low-density a-InGaZnO4 (ρ = 4.75 g/cm³), O atom (bonded to 2 Ga and 1 Zn; 2.90 Å from the defect) at an O vacancy (charge 0; the missing O was bonded to 1 In, 2 Ga and 1 Zn; nearest metals Ga at 1.6 Å, In at 2.1 Å, Ga at 2.2 Å, Zn at 2.5 Å and Ga at 2.9 Å) by LAK on r2SCAN geometries (remark: such values missed their lab check; a learned potential made the glass) -> ¹⁷O quadrupolar coupling constant C_Q 5.25 MHz
gallium zinc oxide (amorphous, 1 Ga per 5 Zn), O atom (bonded to 2 Ga and 1 Zn; 3.23 Å from the defect) at an O vacancy holding one H (charge +1; as H on metal; the missing O was bonded to 2 Ga and 1 Zn; nearest metals Ga at 1.7 Å, Zn at 1.8 Å, Ga at 3.0 Å, Zn at 3.5 Å and Zn at 3.5 Å) by r²SCAN (remark: such values missed their lab check; a learned potential made the glass; includes a lasting rearrangement of the glass) -> ¹⁷O quadrupolar coupling constant C_Q 6.18 MHz, asymmetry parameter η of the electric field gradient tensor 0.59
gallium zinc oxide (amorphous, 1 Ga per 2 Zn), O atom (bonded to 1 Ga and 2 Zn; to 1 Ga and 3 Zn without the defect; 2.76 Å from the defect) at interstitial H (charge -1; as a hydroxyl; nearest metals Ga at 2.4 Å, Zn at 2.5 Å, Zn at 2.5 Å, Zn at 2.6 Å and Zn at 3.0 Å) by HSE06 on r2SCAN geometries (remark: such values missed their lab check; a learned potential made the glass; it may ionize in a larger cell; metals trap two of the electrons, and in HSE06 such forms are almost never as stable as charge +1) -> ¹⁷O quadrupolar coupling constant C_Q 3.88 MHz
amorphous oxide with a metal composition of In:Ga:Zn = 10:1:1, O atom (bonded to 2 In and 1 Ga; to 2 In, 1 Ga and 1 Zn without the defect; 3.07 Å from the defect) at an O vacancy holding one H (charge +1; as H on metal; the missing O was bonded to 3 In; nearest metals In at 2.1 Å, In at 2.3 Å, In at 2.4 Å, In at 2.9 Å and Zn at 3.2 Å) by LAK on r2SCAN geometries (remark: such values missed their lab check; a learned potential made the glass) -> ¹⁷O quadrupolar coupling constant C_Q 4.07 MHz
amorphous oxide with a metal composition of In:Ga:Zn = 1:2:1, O atom (bonded to 2 Ga and 1 Zn; 2.67 Å from the defect) at an O vacancy holding one H (charge +1; as H on metal; the missing O was bonded to 1 In, 2 Ga and 1 Zn; nearest metals Ga at 1.8 Å, In at 2.0 Å, Ga at 2.5 Å, Zn at 2.6 Å and Ga at 3.7 Å) by HSE06 on r2SCAN geometries (remark: such values missed their lab check; a learned potential made the glass) -> ¹⁷O quadrupolar coupling constant C_Q 5.04 MHz
amorphous Ga2O3, O atom (bonded to 3 Ga; 3.75 Å from the defect) at an O vacancy (charge +2; the missing O was bonded to 3 Ga; nearest metals Ga at 1.9 Å, Ga at 2.1 Å, Ga at 2.3 Å, Ga at 3.0 Å and Ga at 3.1 Å) by HSE06 on r2SCAN geometries (remark: such values missed their lab check; a learned potential made the glass; includes a lasting rearrangement of the glass) -> ¹⁷O quadrupolar coupling constant C_Q 5.61 MHz
indium gallium oxide (amorphous, 2 In per 1 Ga), O atom (bonded to 3 In and 1 Ga; 3.42 Å from the defect) at an O vacancy (charge 0; the missing O was bonded to 1 In and 2 Ga; nearest metals Ga at 2.0 Å, In at 2.1 Å, Ga at 2.3 Å, In at 2.4 Å and In at 3.2 Å) by HSE06 on r2SCAN geometries (remark: such values missed their lab check; a learned potential made the glass) -> ¹⁷O quadrupolar coupling constant C_Q 1.72 MHz
gallium zinc oxide (amorphous, 1 Ga per 1 Zn), O atom (bonded to 2 Ga and 1 Zn; 2.87 Å from the defect) at an O vacancy holding one H (charge -1; as H on metal; the missing O was bonded to 2 Ga and 2 Zn; nearest metals Zn at 1.9 Å, Ga at 2.1 Å, Ga at 2.1 Å, Zn at 2.2 Å and Zn at 3.2 Å) by HSE06 on r2SCAN geometries (remark: such values missed their lab check; a learned potential made the glass; metals trap two of the electrons, and in HSE06 such forms are almost never as stable as charge +1) -> ¹⁷O quadrupolar coupling constant C_Q 6.16 MHz